Simulation summary

## the gas-phase dissociation SiCl3I → SiCl3 + I
r²SCAN-D4//ωB97X-D3(BJ) results
remark: not checked against measurements
dissociation energy at 0 K: 2.96 eV